Calculated properties

Calculations on Sn substituting for Bi in Sr2ZnPBi (P-1) (1 in 6) with r2SCAN yield a unit-cell parameter a of 4.439 angstrom, a unit-cell parameter b of 7.694 angstrom, a unit-cell edge length c of 9.528 angstrom, an average distance from the impurity site to the 2 nearest atoms of 2.642 angstrom and a relative change in volume per atom of -0.188 %.

Calculations on Al replacing W in WO$_{3}$ (P$\bar{4}$2$_{1}$m) (substitution level 1/8) with r2SCAN yield a unit-cell parameter a of 7.537 angstrom, a unit-cell edge length c of 3.865 angstrom, an average distance from the impurity site to the 6 nearest atoms of 1.877 angstrom and a relative change in volume per atom of -1.595 %.

With r2SCAN, we obtain for W replacing In in chalcopyrite AgInSe$_{2}$ (substitution level 1/8) a unit-cell parameter a of 6.128 angstrom, a unit-cell edge length c of 11.88 angstrom, an average distance from the impurity site to the 4 nearest atoms of 2.425 angstrom and a relative change in volume per atom of -0.733 %.

Calculations on BaCaAu2Bi2 (C2/m) with r2SCAN yield a unit-cell parameter a of 8.404 angstrom, a unit-cell parameter b of 4.852 angstrom, a unit-cell edge length c of 8.758 angstrom, a mass per unit volume of 9.200 g/cm3, an avg. NN distance r$_{NN}$ of 3.034 angstrom and an average distance from Bi to its 3 nearest neighbors of 2.822 angstrom.

Calculations on Ta substituting for Zr in ZrV2Ga4 (I4/mmm) (1 in 4) with r2SCAN yield a unit-cell parameter a of 6.407 angstrom, a unit-cell edge length c of 5.144 angstrom, an average distance from the impurity site to the 4 nearest atoms of 2.699 angstrom and a relative change in volume per atom of -1.093 %.

Calculations on Mg replacing Ga (site 3 of 5) in In$_{2}$Ga$_{5}$P$_{3}$Sb$_{4}$ (P1) (substitution level 1/15) with r2SCAN yield a unit-cell parameter a of 4.219 angstrom, a unit-cell parameter b of 4.219 angstrom, a unit-cell edge length c of 24.47 angstrom, an average distance from the impurity site to the 4 nearest atoms of 2.711 angstrom and a relative change in volume per atom of 0.536 %.

With r2SCAN, we obtain for PbSe (P63/mmc) a unit-cell parameter a of 4.274 angstrom, a unit-cell edge length c of 7.558 angstrom, a mass per unit volume of 7.950 g/cm3, an avg. NN distance r$_{NN}$ of 3.108 angstrom and an average distance from Se to its 6 nearest neighbors of 3.108 angstrom. In experiments on PbSe (Fm-3m), the density is 8.1 g/cm³ (300 K).

Calculations on KTlTe$_{5}$ (Cm) with r2SCAN yield a unit-cell parameter a of 11.27 angstrom, a unit-cell parameter b of 9.015 angstrom and a unit-cell edge length c of 5.697 angstrom.

With rVV10, we obtain for As4Se3 (R-3m) a unit-cell parameter a of 3.866 angstrom and a unit-cell edge length c of 38.99 angstrom.

Calculations on a (001) film of MnAsSe (about 8 Å thick (on the ordered crystal's own axes)) with PBEsol yield a unit-cell parameter a of 5.952 angstrom, a unit-cell parameter b of 5.997 angstrom, an avg. NN distance r$_{NN}$ of 2.298 angstrom and a distance between the outermost atomic planes of 6.462 angstrom.

With PBEsol, we obtain for Ru$_{3}$CoNiAl$_{5}$ (P4mm) a unit-cell parameter a of 2.948 angstrom, a unit-cell edge length c of 14.46 angstrom, a mass per unit volume of 7.341 g/cm3, an avg. NN distance r$_{NN}$ of 2.526 angstrom and a minimum nearest-neighbour distance of 2.505 angstrom.

Calculations on I replacing Cl (site 2 of 3) in TcCl$_{3}$ (R$\bar{3}$m) (substitution level 1/18) with r2SCAN+rVV10 yield a unit-cell parameter a of 10.41 angstrom, an average distance from the impurity site to the 2 nearest atoms of 2.789 angstrom and a relative change in volume per atom of 1.535 %.